Simulation summary

[CHGNet 0.3.0 (machine-learned potential)] GeSi (No. 9), -2% (010) biaxial strain: cell volume per atom = 22 A^3/atom
[r²SCAN] MnS2Zn (No. 8), -1% (010) biaxial strain: calculated VBM–CBM gap = 1.9 eV
[HSE] Sr2CaTi3O9 (P4/mmm), at 6 GPa: calculated minimum direct band gap = 3.808 eV
[HSE06+D3(BJ)] O10Sn3Ti2 (No. 65), sheared by +3% between the [001] and [010] axes: calculated minimum direct band gap = 3.311 eV